{"compound": "lanthanum ditelluride (LaTe2)", "space_group": "P21/c", "method": "PBEsol", "lowest zone-center optical phonon frequency (negative if imaginary) [cm⁻¹]": 22.67}
{"compound": "SnGe3Si2N8", "space_group": "R3m", "method": "r²SCAN", "lowest zone-center optical phonon frequency (negative if imaginary) [cm⁻¹]": 148.2, "isotropic average of the lattice thermal conductivity tensor at 300 K [W m-1 K-1]": 21.50, "lattice contribution to the thermal conductivity normal to the c axis at 300 K [W m-1 K-1]": 21.17, "c-axis lattice thermal conductivity at 300 K [W m-1 K-1]": 22.16, "Tr(κL)/3 at 300 K with zero isotopic mass variance [W m-1 K-1]": 22.33}